tetragonal MgLa<sub>2</sub>Cu<sub>2</sub> in P4/mbm, no. 127, (101) surface plane, 5.2 Å film by DFT (PBEsol) → work function Φ 2.79 eV
tetragonal Cr<sub>2</sub>As in P4/nmm, no. 129, (100) surface plane, 5.2 Å film by MS0 (remark: doubtful) → work function Φ 4.20 eV
cubic ScPtAgZn in F-43m, no. 216, (110) surface plane, 4.5 Å film by DFT (r2SCAN) → work function Φ 3.91 eV
Ta2WMo6, (100) film, about 12 Å thick (on the ordered crystal's own axes), with Ti for the outermost Mo by DFT (r2SCAN) → work function Φ 3.65 eV
Ti2InN in R-3m, (11-20) surface, 6.1 Å film by hybrid DFT (HSE06) → work function Φ 3.47 eV
La3CoGa3Ge2 in P-62m, (10-10) surface, 12.4 Å film by hybrid DFT (HSE06) (remark: doubtful) → work function Φ 2.64 eV
Nb₃MoCN₂(100) in No. 71, 6.5-Å-thick slab by DFT (r2SCAN) → work function Φ 3.41 eV
orthorhombic Ti<sub>3</sub>Sn in Cmcm, no. 63, (010) surface plane, 15.6 Å film by rev-vdW-DF2 → work function Φ 4.00 eV
triclinic Ti<sub>4</sub>Ir<sub>3</sub> in P-1, no. 2, (001) surface plane, 11.7 Å film by DFT (r2SCAN) → work function Φ 4.06 eV
TaIr, (101) film, about 11 Å thick ({210} on the underlying cubic axes), with Rh for the outermost Ir by DFT (r2SCAN) → work function Φ 4.50 eV
Hf3TiTe8, As substituting for Te (next to 3 Hf) in a sheet, 1 in 24 by DFT (r2SCAN) → work function Φ 5.18 eV
tetragonal YScAs in P4/nmm, no. 129, (100) surface plane, 6.1 Å film by MS-PBEl → work function Φ 3.30 eV
Sr<sub>2</sub>Sn<sub>2</sub>Bi, (110) film, about 9 Å thick (on the ordered crystal's own axes), with Ge for the outermost Sn by hybrid DFT (HSE06) → work function Φ 3.05 eV
tetragonal Zr<sub>2</sub>Ta<sub>2</sub>Rh in I4/mmm, no. 139, (110) surface plane, 7.0 Å film by vdW-DF-C09 → work function Φ 3.78 eV
hexagonal CrRh<sub>5</sub> in P-62m, no. 189, (10-10) surface plane, 12.0 Å film by DFT (r2SCAN) → work function Φ 4.43 eV
hexagonal SrPtGa in P-6m2, no. 187, (11-20) surface plane, 4.3 Å film by DFT (r2SCAN) → work function Φ 3.04 eV
CaAu3Zn3 in P63/m, (0001) surface, 8.4 Å film by DFT (r2SCAN) → work function Φ 3.65 eV
rhombohedral BaCa<sub>2</sub>Zn<sub>2</sub>Ga<sub>2</sub> in R-3m, no. 166, (11-20) surface plane, 4.5 Å film by DFT (PBEsol) → work function Φ 2.88 eV
NbW4Mo in Amm2, (010) surface, 9.5 Å film by DFT (r2SCAN) → work function Φ 4.24 eV
triclinic TaW in P-1, no. 2, (010) surface plane, 10.5 Å film by DFT (r2SCAN) → work function Φ 4.15 eV
monoclinic Y<sub>6</sub>BS<sub>5</sub> in C2/m, no. 12, (100) surface plane, 9.4 Å film by DFT (PBEsol) → work function Φ 3.32 eV
Ca2YZn3, (110) film, about 8 Å thick, with Mg for the outermost Ca by DFT (r2SCAN) → work function Φ 3.65 eV
Sc<sub>4</sub>RhGa<sub>3</sub>, (110) film, about 9 Å thick, with Al for the outermost Ga by HSE12s → work function Φ 3.89 eV
Ti<sub>6</sub>SnSb<sub>2</sub>, (10-10) film, about 12 Å thick (on the ordered crystal's own axes), with Hf for the outermost Ti by DFT (r2SCAN) (remark: doubtful: the cells may be in different spin or electronic states, so their differences needn't come from the stated change) → work function Φ 3.69 eV